Calculations on the reaction Co(CH2CHCH2)(CO)3* → Co(CO)3* + CH2CHCH2* on Co/Si-terminated CoSi(100) precovered with 5.1 CH3 per nm² (1.56 nm² cell) with rev-vdW-DF2 (remark: the barrier may be too high, as the path starts above the reactants' lowest state) yield a d_TS(Co-C), breaking bond of 3.12 angstrom, a ν_imag of the transition state (magnitude, slab frozen) of 160 cm⁻¹, a Bader charge on the adsorbate in the transition state (net) of -1.45 e and a ZPVE correction to the forward barrier height of -0.07 eV.